First-principles data

reaction Ru(CH2CHCHCH2)(PhEt)* → Ru(cyclo[C(CHCH3)CHCHCHCHCH])(CH2CHCHCH2)* + H* on Ru(0001) precovered with 7.5 CO per nm², 1.59 nm² cell, PhEt: ethylbenzene; harmonic transition-state theory on rev-vdW-DF2 (remark: this method missed its lab check on clean surfaces' barriers; an adsorbate's ring lies on the surface, and has nearly left its metal; an adsorbed state may be short-lived; may be too fast, as any rise to the separated fragments isn't counted); log10 of the forward rate constant in s⁻¹ (200 °C) 7.2; log10 of the forward rate constant in s⁻¹ (300 °C) 8.3; log10 of the forward rate constant in s⁻¹ (400 °C) 9.1
Ir(acac)(CO)* → Ir(CO)* + acac* on Ir(100), acac: acetylacetonate; harmonic transition-state theory on r2SCAN+rVV10//rev-vdW-DF2 (remark: the same calculation in rev-vdW-DF2 missed its lab check on barriers; the saddle is mainly another motion than the bond's breaking); log10 of the forward rate constant in s⁻¹ (200 °C) 5.7; log10 of the forward rate constant in s⁻¹ (300 °C) 7.1; log10 of the forward rate constant in s⁻¹ (400 °C) 8.0; log10 of the backward rate constant in s⁻¹ (300 °C, per site at unit coverages) 6.8
reaction Ti(CH3CH(CH3)O)* → Ti(CH3C(CH3)O)* + H* on Si/Ti-terminated Ti5Si3(0001); harmonic transition-state theory on r2SCAN+rVV10//rev-vdW-DF2 (remark: the same calculation in rev-vdW-DF2 missed its lab check on barriers; run without spin, with rev-vdW-DF2's change with spin added; the program warned about an electronic state); log10 of the forward rate constant in s⁻¹ (200 °C) 9.9; log10 of the forward rate constant in s⁻¹ (300 °C) 10.4; log10 of the forward rate constant in s⁻¹ (400 °C) 10.7; log10 of the backward rate constant in s⁻¹ (300 °C, per site at unit coverages) 0.3
reaction Rh(EtCp)(chd)* → Rh(chd)* + (EtCp)* on Rh(111) precovered with 5.7 NH per nm², 1.57 nm² cell, chd: 1,3-cyclohexadiene; harmonic transition-state theory on rev-vdW-DF2 (remark: this method missed its lab check on clean surfaces' barriers; DFT didn't follow the whole path; may be too fast, as any rise to the separated fragments isn't counted); log10 of the forward rate constant in s⁻¹ (200 °C) -8.4; log10 of the forward rate constant in s⁻¹ (300 °C) -4.7; log10 of the forward rate constant in s⁻¹ (400 °C) -2.1; log10 of the reaction probability per collision from the gas (300 °C, if the layer doesn't block it) -14.4
the reaction Ni(tmeda)Cl2* + AlH3* → Ni(tmeda)Cl* + AlH3Cl* on Al-terminated NiAl(100), tmeda: tetramethylethylenediamine; harmonic transition-state theory on RPBE//rev-vdW-DF2; log10 of the forward rate constant in s⁻¹ (200 °C, per site at unit coverages) 7.5; log10 of the forward rate constant in s⁻¹ (300 °C, per site at unit coverages) 8.6; log10 of the forward rate constant in s⁻¹ (400 °C, per site at unit coverages) 9.3; log10 of the backward rate constant in s⁻¹ (300 °C, per site at unit coverages) 4.4
the reaction Mo(N(CH3)2)* + H* → Mo* + HN(CH3)2* on Mo/Si-terminated tetragonal MoSi2(110); harmonic transition-state theory on r2SCAN+rVV10//rev-vdW-DF2 (remark: the same calculation in rev-vdW-DF2 missed its lab check on barriers; the saddle is only one stage's, and another may be higher; DFT didn't follow the whole path); log10 of the forward rate constant in s⁻¹ (200 °C, per site at unit coverages) 1.8; log10 of the forward rate constant in s⁻¹ (300 °C, per site at unit coverages) 3.6; log10 of the forward rate constant in s⁻¹ (400 °C, per site at unit coverages) 4.9; log10 of the backward rate constant in s⁻¹ (300 °C, per site at unit coverages) 9.3
reaction cyclo[CCHCHCHCHCHCHCH]* → CHCHCHCHCHCCHCH* on Al/Cu-terminated η2-CuAl(001) (axes b < c < a); harmonic transition-state theory on RPBE//rev-vdW-DF2; log10 of the forward rate constant in s⁻¹ (200 °C) -0.5; log10 of the forward rate constant in s⁻¹ (300 °C) 1.8; log10 of the forward rate constant in s⁻¹ (400 °C) 3.4; log10 of the backward rate constant in s⁻¹ (300 °C) 3.6
*Ti(CH3)Cl3 + *AlH3 → *Ti(CH3)Cl2 + *AlH3Cl on Al-terminated Al3Ti(110); harmonic transition-state theory on r2SCAN+rVV10//rev-vdW-DF2 (remark: the same calculation in rev-vdW-DF2 missed its lab check on barriers); log10 of the forward rate constant in s⁻¹ (200 °C, per site at unit coverages) 5.2; log10 of the forward rate constant in s⁻¹ (300 °C, per site at unit coverages) 6.6; log10 of the forward rate constant in s⁻¹ (400 °C, per site at unit coverages) 7.6
the reaction SiH4* → SiH3* + H* on Si-terminated CoSi2(111) precovered with 9.9 Cl per nm², 1.12 nm² cell; harmonic transition-state theory on optB88-vdW//rev-vdW-DF2 (remark: the same calculation in rev-vdW-DF2 missed its lab check on clean surfaces' barriers; the surface itself rearranges; the layer has a lower arrangement that the search missed; the layer rearranges into a higher form than its reference, and a lower one may exist; may include a further rebuilding of the surface); log10 of the forward rate constant in s⁻¹ (200 °C) -1.9; log10 of the forward rate constant in s⁻¹ (300 °C) 0.2; log10 of the forward rate constant in s⁻¹ (400 °C) 1.7
reaction MoO2(acac)2* → MoO2(acac)* + acac* on Mo(110) precovered with 14.3 Al per nm², 1.75 nm² cell, acac: acetylacetonate; harmonic transition-state theory on rev-vdW-DF2 (remark: this method missed its lab check on clean surfaces' barriers; the barrier may be too high, as the path starts above the reactants' lowest state; a lower path, on which other bonds change too, may exist; only an estimate, as no saddle converged; may be too fast, as any rise to the separated fragments isn't counted; further bonds break past the saddle); log10 of the forward rate constant in s⁻¹ (200 °C) -3.2; log10 of the forward rate constant in s⁻¹ (300 °C) -0.2; log10 of the forward rate constant in s⁻¹ (400 °C) 2.0; log10 of the reaction probability per collision from the gas (300 °C) 0.0
SiH2I2* → SiHI2* + H* step on CsCl-type RuSi(110) with Ru/Si termination and a PF3 precoverage of 3.1 nm⁻², 0.97 nm² cell; harmonic transition-state theory on rev-vdW-DF2 (remark: this method missed its lab check on clean surfaces' barriers; it may split as it lands); log10 of the forward rate constant in s⁻¹ (200 °C) 12.6; log10 of the forward rate constant in s⁻¹ (300 °C) 12.7; log10 of the forward rate constant in s⁻¹ (400 °C) 12.8
the reaction Hf(N(CH3)2)3(NH2)(Cp)* → Hf(N(CH3)2)2(NH2)(Cp)* + N(CH3)2* on Hf/N-terminated HfN(100); harmonic transition-state theory on rev-vdW-DF2 (remark: this method missed its lab check on barriers); log10 of the forward rate constant in s⁻¹ (200 °C) 8.6; log10 of the forward rate constant in s⁻¹ (300 °C) 9.4; log10 of the forward rate constant in s⁻¹ (400 °C) 10.0; log10 of the backward rate constant in s⁻¹ (300 °C, per site at unit coverages) 2.6
reaction Co(Me-amd)2* + H* → Co(Me-amd)* + HMe-amd* on Co(0001), HMe-amd: N,N'-dimethylacetamidine, Me-amd: N,N'-dimethylacetamidinate; harmonic transition-state theory on RPBE//rev-vdW-DF2; log10 of the forward rate constant in s⁻¹ (200 °C, per site at unit coverages) -0.2; log10 of the forward rate constant in s⁻¹ (300 °C, per site at unit coverages) 2.5; log10 of the forward rate constant in s⁻¹ (400 °C, per site at unit coverages) 4.4; log10 of the backward rate constant in s⁻¹ (300 °C, per site at unit coverages) 2.1
reaction Si3H8* → SiH3SiH2SiH2* + H* on Ni/Si-terminated NiSi(111) with 1.9 dmap (1-dimethylamino-2-propoxide) per nm² preadsorbed, 1.54 nm² cell, dmap: 1-dimethylamino-2-propoxide; harmonic transition-state theory on optB88-vdW//rev-vdW-DF2 (remark: the same calculation in rev-vdW-DF2 missed its lab check on clean surfaces' barriers; an adsorbed state may be short-lived; it may split as it lands; the layer has a lower arrangement that the search missed; getting through the layer probably has a higher barrier; no saddle, as the path falls straight to the products); log10 of the forward rate constant in s⁻¹ (200 °C) 7.3; log10 of the forward rate constant in s⁻¹ (300 °C) 8.0; log10 of the forward rate constant in s⁻¹ (400 °C) 8.5
reaction Cu(Me-amd)* → Cu(CH3NC(CH3)NCH2)* + H* on Al-terminated θ-CuAl2(001) precovered with 6.2 C2H5 per nm², 1.46 nm² cell, Me-amd: N,N'-dimethylacetamidinate; harmonic transition-state theory on optB88-vdW//rev-vdW-DF2 (remark: the same calculation in rev-vdW-DF2 missed its lab check on clean surfaces' barriers; the surface itself rearranges; the layer rearranges into a higher form than its reference, and a lower one may exist; the layer has a lower arrangement that the search missed; may be too fast, as any rise to the separated fragments isn't counted); log10 of the forward rate constant in s⁻¹ (200 °C) -3.3; log10 of the forward rate constant in s⁻¹ (300 °C) -0.5; log10 of the forward rate constant in s⁻¹ (400 °C) 1.5
reaction Rh(Me-amd)(CO)* → Rh(Me-amd)* + CO* on Si-terminated MnP-type RhSi(011) (axes b < a < c) precovered with 15.2 Si per nm², 1.58 nm² cell, Me-amd: N,N'-dimethylacetamidinate; harmonic transition-state theory on rev-vdW-DF2 (remark: this method missed its lab check on clean surfaces' barriers; the surface itself rearranges; an adsorbed state may be short-lived; the barrier may be far too high, as the path may not begin at the reactant's lowest pose); log10 of the forward rate constant in s⁻¹ (200 °C) 3.3; log10 of the forward rate constant in s⁻¹ (300 °C) 5.0; log10 of the forward rate constant in s⁻¹ (400 °C) 6.2
elementary step Ru(CH3CH(CH2)CH3)F4* → Ru(CH3C(CH2)CH3)F4* + H* on the mixed Al/Ru termination of RuAl(110); harmonic transition-state theory on RPBE//rev-vdW-DF2; log10 of the forward rate constant in s⁻¹ (200 °C) 0.7; log10 of the forward rate constant in s⁻¹ (300 °C) 2.7; log10 of the forward rate constant in s⁻¹ (400 °C) 4.2; log10 of the backward rate constant in s⁻¹ (300 °C, per site at unit coverages) -1.5
surface reaction SiH4* → SiH3* + H* over IrSi(011), Si-terminated, axes b < a < c, with a preadsorbed Cl density of 8.9 per nm², 1.57 nm² cell; harmonic transition-state theory on RPBE//rev-vdW-DF2; log10 of the forward rate constant in s⁻¹ (200 °C) -2.5; log10 of the forward rate constant in s⁻¹ (300 °C) -0.4; log10 of the forward rate constant in s⁻¹ (400 °C) 1.1; log10 of the backward rate constant in s⁻¹ (300 °C, per site at unit coverages) -2.8
Si3H8* + I* → SiH3SiH2SiH2* + HI* on ScSi(010) (axes c < a < b) with mixed Sc/Si termination; harmonic transition-state theory on r2SCAN+rVV10//rev-vdW-DF2 (remark: the same calculation in rev-vdW-DF2 missed its lab check on barriers; the path's real top is probably higher; only an estimate, as no saddle converged); log10 of the forward rate constant in s⁻¹ (200 °C, per site at unit coverages) -15.9; log10 of the forward rate constant in s⁻¹ (300 °C, per site at unit coverages) -10.7; log10 of the forward rate constant in s⁻¹ (400 °C, per site at unit coverages) -7.1
splitting of Si3H8* into SiH3SiH2* and SiH3* on the silicon-terminated (111) face of NiSi2 already carrying 8.7 adsorbed chlorine atoms per square nanometer, 1.15 nm² cell; harmonic transition-state theory on optB88-vdW//rev-vdW-DF2 (remark: the same calculation in rev-vdW-DF2 missed its lab check on clean surfaces' barriers; the surface itself rearranges; no saddle, and the path may rise further); log10 of the forward rate constant in s⁻¹ (200 °C) -15.0; log10 of the forward rate constant in s⁻¹ (300 °C) -9.9; log10 of the forward rate constant in s⁻¹ (400 °C) -6.4; log10 of the reaction probability per collision from the gas (300 °C, if the layer doesn't block it) -22.0
reaction Al(CH3)3* → Al(CH3)2* + CH3* on Al/Ir-terminated IrAl(110) precovered with 7.8 Cl per nm², 1.02 nm² cell; harmonic transition-state theory on rev-vdW-DF2 (remark: this method missed its lab check on clean surfaces' barriers; the layer rearranges into a higher form than its reference, and a lower one may exist; it may split as it lands; only an estimate, as no saddle converged); log10 of the forward rate constant in s⁻¹ (200 °C) 9.2; log10 of the forward rate constant in s⁻¹ (300 °C) 9.8; log10 of the forward rate constant in s⁻¹ (400 °C) 10.3
reaction Al(CH3)* → Al* + CH3* on Al/Rh-terminated RhAl(110) precovered with 15.8 Al per nm², 1.01 nm² cell; harmonic transition-state theory on r2SCAN+rVV10//rev-vdW-DF2 (remark: the same calculation in rev-vdW-DF2 missed its lab check on clean surfaces' barriers; the surface itself rearranges); log10 of the forward rate constant in s⁻¹ (200 °C) 3.7; log10 of the forward rate constant in s⁻¹ (300 °C) 5.2; log10 of the forward rate constant in s⁻¹ (400 °C) 6.2; log10 of the backward rate constant in s⁻¹ (300 °C, per site at unit coverages) 9.0
the reaction Ni(PF3)4* → Ni(PF3)3* + PF3* on Al-terminated Ni2Al3(10-11); harmonic transition-state theory on optB88-vdW//rev-vdW-DF2 (remark: the same calculation in rev-vdW-DF2 missed its lab check on barriers; only an estimate, as no saddle converged); log10 of the forward rate constant in s⁻¹ (200 °C) 6.4; log10 of the forward rate constant in s⁻¹ (300 °C) 7.5; log10 of the forward rate constant in s⁻¹ (400 °C) 8.3; log10 of the reaction probability per collision from the gas (300 °C) -3.9
the reaction SiH2Cl2* → SiHCl2* + H* on Si-terminated PtSi(011) (axes b < a < c) precovered with 15.8 Si per nm², 1.58 nm² cell; harmonic transition-state theory on rev-vdW-DF2 (remark: this method missed its lab check on clean surfaces' barriers; the search may have missed a lower arrangement of the layer); log10 of the forward rate constant in s⁻¹ (200 °C) 5.2; log10 of the forward rate constant in s⁻¹ (300 °C) 6.3; log10 of the forward rate constant in s⁻¹ (400 °C) 7.0; log10 of the reaction probability per collision from the gas (300 °C) -6.1